compound	symmetry	functional	mean electron mass [electron masses]
AgPS4	P-1, No. 2	r2SCAN+rVV10	0.77
CuLa2O10Ti3	I-4m2, No. 119	r2SCAN	5.80
C18H10CrO5	P-1	r2SCAN+rVV10	4.70
Br6CeSc2	C2/m, No. 12	r2SCAN+rVV10	1.80